Calculated properties

We ran HSE06 on Pd2Cu7 (space group P-31m) and found that its calculated bandgap is 0.0 eV.
When the (11-20) face of Hf4SbAs2P (space group P-6m2) (9.4 Å film) is calculated with PBEsol, the calculated bandgap is 0.0 eV.
When the (100) surface of Y4CoAg (space group C2/c) (8.1 Å film) is calculated with HISS, the calculated bandgap is 0.0 eV.
When RuGeSi (space group P4/nmm) is calculated with HSE06, the calculated bandgap is 0.0 eV.
When the (100) face of CaZn2Al2 (space group I4/mmm) (8.2 Å film) is calculated with r2SCAN, the calculated bandgap is 0.0 eV.
We ran r2SCAN+SOC on the (10-10) surface of Y3RuAl3Sn2 (space group P-62m) (18.6 Å film) and found that its calculated bandgap is 0.0 eV.
We ran DD-r2SCANH on Ac4Cd4As3PO4 (space group I4mm) and found that its calculated bandgap is 1.9 eV.
When Hf2TiSiC4 (space group P3m1) is calculated with HISS, the calculated bandgap is 2.0 eV.
We ran HSE06 on a 2D form of Pb2GeBr6 (space group P-31m) (2 layers) and found that its calculated bandgap is 3.2 eV.
When Ga2Al2As3Sb (space group Cm) is calculated with PBEsol+D3(BJ), the calculated bandgap is 0.0 eV.
We ran HSE06 on the (100) face of Ta4W3Mo4 (space group C2/m) (14.3 Å film) and found that its calculated bandgap is 0.0 eV.
We ran PBEsol on the (001) face of Ta2WGe6 (space group C222) (13.4 Å film) and found that its calculated bandgap is 0.0 eV.